- Σ3 (111)[1-10] symmetric tilt CSL boundary in CsCl-type RuAl with Al substituted by Ag, one segregated atom for every 0.62 nm² of boundary: RPBE (remark: not checked against measurements) lowest segregation energy, referenced to a substitutional site in bulk RuAl (negative values favour segregation) -1.20 eV
- Al substituting for Ru at the coincidence interface of RuAl(110) with Ti-terminated TiN(111), substituting for Ru 1.1 Å from the interface plane, one antisite atom per 1.64 nm², matched at 13:21 surface cells, rotated by 11.3°, TiN strained by 1.7% and -1.2%: r2SCAN (remark: not checked against measurements; an idealized interface, with no sites tried inside the TiN) energy change on moving the solute from a substitutional site in bulk RuAl to the segregation site 0.21 eV
- Co substituting for Ru at the metastable form of the coincidence interface of RuAl(110) with O-terminated α-quartz SiO2(0001), substituting for Ru 0.7 Å from the interface plane, one solute atom per 1.26 nm², matched at 10:6 surface cells, rotated by 0°, SiO2 strained by 1.1% and -1%: r2SCAN (remark: not checked against measurements; an idealized interface, with no sites tried inside the SiO2; the partner has distorted; the clean interface may be only metastable; the host has moments that may be an artifact; the interface was relaxed in a higher electronic state) energy change on moving the solute from a substitutional site in bulk RuAl to the segregation site -0.47 eV
- copper substituted for ruthenium at the coincidence-site-lattice (CSL) interface of RuAl(110) and Ti(0001), solute on the most open Ru site, 1.26 nm² per solute atom, 10:18 surface-cell match, 5.3° rotation, Ti strain -2.2% and -4.2%: r2SCAN (remark: not checked against measurements; an idealized interface, with no sites tried inside the Ti) energy change on moving the solute from a substitutional site in bulk RuAl to the segregation site 0.48 eV
- substitutional Mo on Ru sites at the RuAl(110)/3C-SiC(111) interface (Si-terminated SiC), solute replacing Ru, d = 1.1 Å from the interface plane, solute density 1/1.64 nm⁻², coincidence cell 13:20, twist 16.1°, ε(SiC) = 0.8%, -1.3%: r2SCAN (remark: not checked against measurements; an idealized interface, with no sites tried inside the SiC; the host has moments that may be an artifact) energy change on moving the solute from a substitutional site in bulk RuAl to the segregation site 0.04 eV